DFT results

| crystal | space group | case | functional | remark | result |
|---|---|---|---|---|---|
| O vacancy filled by one H in amorphous In-Ga-Zn oxide, In:Ga:Zn atomic ratio 1:3:2 | - | mean over 3 sites with 2 In + 1 Ga + 1 Zn around the site | hybrid DFT (HSE06) | a learned potential made the glass; not checked against measurements | lowest single-hop barrier from metal-bound H to hydroxyl, charge state +1 1.17 eV; min. hopping barrier (single hop), H moving among metals, charge state +1 2.10 eV |
| isolated neutral P–Fe atom pair | - | state: lowest found, energy reference: free atoms | scalar-relativistic PBE0 | not checked against measurements | V(r = 0.5 Å) 782.7 eV; V(r = 0.6 Å) 453.7 eV; V(r = 0.7 Å) 271.1 eV; V(r = 0.8 Å) 157.8 eV; V(r = 0.9 Å) 92.62 eV; V(r = 1 Å) 55.99 eV |
| bixbyite Dy2O3 | - | B_i | DFT (r2SCAN) | this charge state isn't settled | shortest B–O bond length, q = +3 1.38 Å; shortest B–O bond length, q = +2 1.37 Å |
| clean rutile GeO2(110) surface | - | 1.43 nm² surface cell | r2SCAN+rVV10 | sensitive to the slab's thickness | E_HOMO of the slab (vs. vacuum level) -8.28 eV; CBM of the slab vs. vacuum -5.98 eV |
| gas-phase dissociative electron attachment e⁻ + AlH2(NHtBu) → AlH2 + NHtBu⁻ | - | - | B2GP-PLYP-D3(BJ)//ωB97X-D3(BJ) | not checked against measurements | 0 K thermochemical limit for the reaction 3.65 eV |
| isolated neutral Co–Lu atom pair | - | CM-frame energies, classical scattering off the repulsive wall of the lowest electronic state found | scalar-relativistic PBE0 | not checked against measurements | transport cross-section σtr at E = 100 eV 3.82 Å²; transport cross-section σtr at E = 300 eV 2.54 Å²; transport cross-section σtr at E = 1000 eV 1.51 Å²; transport cross-section σtr at E = 3000 eV 0.843 Å² |
| 4H-SiC | P63mc | interstitial H next to interstitial N, net spin 1 μB at charge +1 and 0 μB at charge 0 | HSE06 + one-dimensional multiphonon theory | other routes probably dominate; such values missed their lab check badly, and real capture can be far faster | direct multiphonon-emission cross section for conduction-band electron capture at 300 K, q = +1 1.6e-24 cm²; direct multiphonon-emission cross section for conduction-band electron capture at 150 K, q = +1 1.8e-24 cm²; direct multiphonon-emission cross section for conduction-band electron capture at 450 K, q = +1 3.6e-24 cm²; electron capture coefficient Cn at 300 K by direct multiphonon capture, initial charge state +1 3.1e-17 cm³/s; local Arrhenius activation energy of the electron-capture cross-section σn at about 300 K, trap charge +1 before capture 0.03 eV |
| Mo(110) with Sb in a quarter of its top layer | - | - | DFT (PBEsol) | the added element's arrangement is assumed | vacuum work function 4.37 eV |
| the gas-phase reaction Ni(tmeda)Cl2 → Ni(CH3N(CH2)CH2CH2N(CH3)CH3)Cl + HCl | - | tmeda: tetramethylethylenediamine | r2SCAN+rVV10//PBE0-D3(BJ) | the same calculation in ωB97M-V missed its lab check on main-group barriers; the saddle lies below the separated products; a bond opens before this saddle, over an unknown barrier | activation enthalpy at 298 K (one step) 189.1 kJ mol⁻¹ |
| clean Ru(0001) | - | reaction [C5H14NSi]* + Hf(NEtMe)4 → NEtMe* + [C5H14NSi]Hf(NEtMe)3* (Hf(NEtMe)4 = tetrakis(ethylmethylamido)hafnium) at a full inhibitor layer of (dimethylamino)trimethylsilane (bound by SiMe3(NMe2) → SiC5H14N* + ½ H2; 1.9 per nm²), 1.57 nm² supercell | rev-vdW-DF2//r2SCAN+rVV10 | not checked against measurements | final-state energy with products adsorbed, relative to reactants at infinite separation 0.31 eV |
| the Σ3 (441)/(225)[1-10] asymmetric tilt grain boundary in fcc Ir | - | - | RPBE | not checked against measurements | ideal work of separation 4.28 J m-2 |
| the transition state of the gas-phase oxidative addition CuCp + NH3 → CuH(NH2)Cp | - | triplet path | ωB97X-D3(BJ) | - | interatomic distance R(N-H) of the cleaving bond 1.43 Å; Mayer bond order of the scissile nitrogen–hydrogen bond 0.27; r_Cu–N (forming bond) 1.95 Å; Mayer bond index for the forming Cu-N bond 0.49; r_Cu–H (forming bond) 1.81 Å; Mayer bond index for the forming Cu-H bond 0.69 |
| the gas-phase dissociative electron attachment e⁻ + CF2=CFCH=CH2 → C2F3⁻ + C2H3 | - | parent molecule: 1,1,2-trifluoro-1,3-butadiene | r2SCAN-D4//ωB97X-D3(BJ) | not checked against measurements | 0 K thermochemical limit for the reaction 2.96 eV |
| gas-phase reaction Al(CH3CH(CH2)CH3)F2 → Al(CH3CHCH2)F2 + CH3 | - | - | PBE0-D3(BJ) | not checked against measurements | ΔrH(298 K) 323.8 kJ mol⁻¹; reaction entropy at 298 K and 1 bar 175 J/(mol K) |
| thermal ALD of Rh on Rh(211) using sequential pulses of Rh(C2H4)2(acac), O2 and H2 | - | doses: 10 Pa for 2 s then 100 Pa for 10 s then 100 Pa for 10 s, with 5 s purges, acac: acetylacetonate | a mean-field microkinetic model on rev-vdW-DF2 (worse than guessing on published processes) | this model missed its lab check; every site acts as a step edge in the model; the model has no sink for the precursor's carbon, so any that stays limits growth; saturation is unsure, as dense layers rebuild the surface; the precursor may go on decomposing, so the real window may end far lower; the film may be impure | T_min of the ALD window (scan range 50–400 °C) 75 °C |
| Al(C2H5)3Cl(ads) → Al(C2H5)2Cl(ads) + C2H5(ads) on mixed-terminated (Al/Ir) IrAl(110) | - | - | r2SCAN+rVV10//rev-vdW-DF2 | the same calculation in rev-vdW-DF2 missed its lab check; a bond is so stretched that an adsorbate may be little more than its pieces; the barrier may be far too high, as the path may not begin at the reactant's lowest pose; the path may not begin at the reactant's pose; no saddle was found on the path | maximum energy along the proposed reaction path, relative to the adsorbed reactant 0.48 eV |